DFT results

- aminated m-HfO$_{2}$(001) with 3.8 bridging NH$_{2}$/nm² and 3.8 bridging OH/nm², reaction Mo(CO)6 → MoC6O6* (in which its C bonds to the surface's O), 1.06 nm² cell, gas at 10 Pa: transition-state theory on r2SCAN+rVV10 (remark: this method missed its lab check on sticking probabilities; the product can fall back, so it assumes a further step that takes 1 s; the slab has a lower form; with estimated vibrations) log10 of the net turnover frequency in s⁻¹ at 150 °C, neglecting competing reactions -10.4, log10 of the net turnover frequency in s⁻¹ at 250 °C, neglecting competing reactions -11.2, log10 of the net turnover frequency in s⁻¹ at 350 °C, neglecting competing reactions -11.7, log10 of the net turnover frequency in s⁻¹ at 450 °C, neglecting competing reactions -12.1
- clean Co(0001), reaction Ru(chd)(CO)3 → C9H7O3Ru* + H* (by C-H scission; Ru(chd)(CO)3 = tricarbonyl(1,3-cyclohexadiene)ruthenium), 0.84 nm² cell: RPBE//r2SCAN+rVV10 (remark: not checked against measurements) energy of the adsorbed products relative to the separated reactants 0.45 eV